Calculations on Vac_N^{0} in Hf4CaN6 (P2/m, monoclinic) with r²SCAN yield a vacancy-induced change in total magnetic moment of 0.00 μ_B.
With r²SCAN, we obtain for a neutral Ti vacancy in Zr5Ti7O24 (Pc) a vacancy-induced change in total magnetic moment of 0.00 μ_B.
With r²SCAN+rVV10, we obtain for Vac_Te^{0} in Mg2Ba2Sb2Te (R-3m, rhombohedral) a vacancy-induced change in total magnetic moment of 0.96 μ_B.
With r²SCAN, we obtain for Vac_O^{0} in Ta2Te2O11 (P-1, triclinic) a vacancy-induced change in total magnetic moment of 0.00 μ_B.
Calculations on Vac_Ti^{0} in Ti3MgO6 (R3, rhombohedral) with r²SCAN yield a vacancy-induced change in total magnetic moment of -3.99 μ_B.
Calculations on Vac_S^{0} in Cd2Sr2As2S (R-3m, rhombohedral) with r²SCAN+rVV10 yield a vacancy-induced change in total magnetic moment of 0.00 μ_B.
Calculations on Vac_In^{0} in InTlNa2S4 (P2/m, monoclinic) with r²SCAN yield a vacancy-induced change in total magnetic moment of 0.00 μ_B.
With r²SCAN, we obtain for Vac_Cu^{0} in Au3CuHf5 (I4mm, tetragonal) a vacancy-induced change in total magnetic moment of 0.07 μ_B.
With GGA-PBEsol, we obtain for Vac_O^{0} in Ta3GaAg3KO12 (P2_1/m, monoclinic) a vacancy-induced change in total magnetic moment of -2.19 μ_B.
Calculations on Vac_Ra^{0} in BiRaLiTe3 (Cmcm, orthorhombic) with r²SCAN+rVV10 yield a vacancy-induced change in total magnetic moment of 0.00 μ_B.
With r²SCAN, we obtain for a neutral O vacancy in BaLaMgAsO6 (P42/mmc) a vacancy-induced change in total magnetic moment of 0.00 μ_B.
With r²SCAN, we obtain for Va_Ag^{0} in VAg3Se4 (P-43m, cubic) a vacancy-induced change in total magnetic moment of 0.00 μ_B.
Calculations on a neutral O vacancy in La2NdCuAl2O9 (C2/c) with r²SCAN (remark: 4f moments left out) yield a vacancy-induced change in total magnetic moment of 0.00 μ_B.
With r²SCAN+rVV10, we obtain for Vac_K^{0} in antifluorite potassium monoxide (Fm-3m, cubic) a vacancy-induced change in total magnetic moment of 0.99 μ_B.
With r²SCAN, we obtain for a neutral Ga vacancy in Ti6RhGa (Pm-3) a vacancy-induced change in total magnetic moment of 2.03 μ_B.
With r²SCAN, we obtain for Vac_O^{0} in Sc2YO4 (Cmcm, orthorhombic) a vacancy-induced change in total magnetic moment of 0.00 μ_B.